First-principles data

- gallium zinc oxide (amorphous, 2 Ga per 1 Zn), O atom (bonded to 2 Ga and 1 Zn; to 3 Ga without the defect; 3.63 Å from the defect) at interstitial H (charge -1; as a hydroxyl; nearest metals Ga at 2.4 Å, Zn at 2.5 Å, Ga at 2.7 Å, Zn at 2.8 Å and Ga at 2.9 Å): LAK on r2SCAN geometries (remark: such values missed their lab check; a learned potential made the glass; metals trap two of the electrons; includes a lasting rearrangement of the glass) oxygen-17 quadrupolar coupling C_Q 3.03 MHz
- gallium zinc oxide (amorphous, 5 Ga per 1 Zn), O atom (bonded to 3 Ga; 3.59 Å from the defect) at interstitial H (charge -1; as a hydroxyl; nearest metals Ga at 2.4 Å, Ga at 2.5 Å, Zn at 2.8 Å, Ga at 2.9 Å and Ga at 3.0 Å): r2SCAN (remark: such values missed their lab check; a learned potential made the glass; metals trap two of the electrons; includes a lasting rearrangement of the glass) oxygen-17 quadrupolar coupling C_Q 5.66 MHz, quadrupolar asymmetry 0.64
- a-InGaZnO (In:Ga:Zn = 3:2:1), O atom (bonded to 2 In and 1 Ga at 1.82 to 2.10 Å), melt-quench model no. 8, without defects: r2SCAN with semicore states (remark: such values missed their lab check; a learned potential made the glass) oxygen-17 quadrupolar coupling C_Q 4.15 MHz
- gallium zinc oxide (amorphous, 1 Ga per 2 Zn), O atom (bonded to 2 Ga and 1 Zn; 3.07 Å from the defect) at an O vacancy holding one H (charge +1; as H on metal; the missing O was bonded to 1 Ga and 2 Zn; nearest metals Ga at 1.8 Å, Zn at 1.9 Å, Zn at 2.6 Å, Zn at 3.4 Å and Ga at 3.4 Å): HSE06 on r2SCAN geometries (remark: such values missed their lab check; a learned potential made the glass) oxygen-17 quadrupolar coupling C_Q 4.77 MHz
- indium gallium oxide (amorphous, 2 In per 1 Ga), O atom (bonded to 3 In and 1 Ga at 1.90 to 2.42 Å), melt-quench model no. 5, without defects: r2SCAN with semicore states (remark: such values missed their lab check; a learned potential made the glass) oxygen-17 quadrupolar coupling C_Q -3.48 MHz
- a-InGaZnO (In:Ga:Zn = 1:3:2), O atom (bonded to 1 In, 1 Ga and 2 Zn; 2.88 Å from the defect) at an O vacancy (charge +2; the missing O was bonded to 2 Ga and 1 Zn; nearest metals Ga at 1.9 Å, Zn at 2.1 Å, Ga at 2.6 Å, Ga at 3.2 Å and Zn at 3.3 Å): r2SCAN (remark: such values missed their lab check; a learned potential made the glass) oxygen-17 quadrupolar coupling C_Q 2.71 MHz, quadrupolar asymmetry 0.62
- indium zinc oxide (amorphous, 1 In per 3 Zn), O atom (bonded to 1 In and 3 Zn; 3.17 Å from the defect) at an O vacancy with one H 2.4 Å away (charge -1; as H on metal; the missing O was bonded to 1 In and 3 Zn; the metals nearest to the vacant site are In at 1.7 Å, Zn at 1.8 Å, Zn at 2.0 Å, Zn at 2.3 Å and In at 3.3 Å): LAK on r2SCAN geometries (remark: such values missed their lab check; a learned potential made the glass; it may ionize in a larger cell; metals trap two of the electrons, and in HSE06 such forms are almost never as stable as charge +1) oxygen-17 quadrupolar coupling C_Q -2.38 MHz
- amorphous In-Zn oxide (In:Zn = 2:1), O atom (bonded to 4 In; 2.65 Å from the defect) at interstitial H (charge -1; as H on metal; nearest metals In at 1.7 Å, Zn at 1.8 Å, In at 2.1 Å, In at 3.3 Å and In at 3.4 Å): LAK on r2SCAN geometries (remark: such values missed their lab check; a learned potential made the glass; usually not the lowest form at this charge) oxygen-17 quadrupolar coupling C_Q -2.03 MHz
- a-InGaZnO (In:Ga:Zn = 1:3:6), O atom (bonded to 1 In and 2 Ga; 3.68 Å from the defect) at interstitial H (charge +1; as a hydroxyl; nearest metals Zn at 2.5 Å, Ga at 2.7 Å, In at 2.8 Å, Zn at 3.0 Å and Zn at 3.1 Å): r2SCAN (remark: such values missed their lab check; a learned potential made the glass) oxygen-17 quadrupolar coupling C_Q 5.90 MHz, quadrupolar asymmetry 0.30
- indium gallium oxide (amorphous, 1 In per 1 Ga), O atom (bonded to 2 In and 1 Ga; 2.29 Å from the defect) at an O vacancy holding two H (charge 0; as two H on metals; the missing O was bonded to 3 In and 1 Ga; nearest metals In at 1.9 Å, In at 2.1 Å, Ga at 2.4 Å, In at 2.5 Å and In at 3.9 Å): HSE06 on r2SCAN geometries (remark: such values missed their lab check; a learned potential made the glass) oxygen-17 quadrupolar coupling C_Q 6.40 MHz
- indium zinc oxide (amorphous, 1 In per 1 Zn), O atom (bonded to 2 In and 2 Zn; 2.88 Å from the defect) at interstitial H (charge -1; as H on metal; nearest metals Zn at 1.7 Å, In at 1.9 Å, Zn at 2.9 Å, Zn at 3.3 Å and Zn at 3.4 Å): HSE06 on r2SCAN geometries (remark: such values missed their lab check; a learned potential made the glass; usually not the lowest form at this charge; includes a lasting rearrangement of the glass) oxygen-17 quadrupolar coupling C_Q -2.32 MHz
- indium gallium oxide (amorphous, 1 In per 2 Ga), O atom (bonded to 3 Ga at 1.85 to 1.93 Å), melt-quench model no. 5, without defects: r2SCAN with semicore states (remark: such values missed their lab check; a learned potential made the glass) oxygen-17 quadrupolar coupling C_Q 4.21 MHz